First-principles data

Formula & System & Theory & Remark & Activation barrier relative to the adsorbed state [eV] & Transition-state energy relative to the separated reactants [eV] \\
\hline
amorphous Si3N4 with 4.3 NH2 and 4.3 NH per 100 Å² of surface & reaction EtOH → OEt* + H* (by O-H scission, opening one of the surface's Si-N bonds; EtOH = ethanol), 1.16 nm² cell & HSE06-D3(BJ)//r2SCAN+rVV10 & r2SCAN+rVV10 missed its lab check on barriers; its edge-sharing tetrahedra may be unusually reactive; one patch of a glass that a learned potential made; the slab has a lower form & 1.37 & 0.49 \\